Calculated properties

With GW (G0W0@PBE), we obtain for Ge2CO2 (I-4m2) a calculated band gap of 2.83 eV.
Calculations on ideal β-cristobalite germanium dioxide with optB88-vdW yield a mean electron mass of 0.32 electron masses.